Calculated properties

Formula  Case  Method  Remark  Gibbs energy of reaction at 300 °C and 1 bar [kJ/mol]  Gibbs energy of reaction at 400 °C and 1 bar [kJ/mol]
gas-phase reaction Hf(CH3O)(MeCp)2(CH3) + SiH3NHSiH3 → Hf(N(SiH3)2)(CH3O)(MeCp)(CH3) + MeCpH  second reactant: a molecular model of an imide bridge; surface modeled: silicon nitride; MeCpH: 1-methylcyclopentadiene  ωB97M-V//ωB97X-D3(BJ)  not checked against measurements  25.4  22.6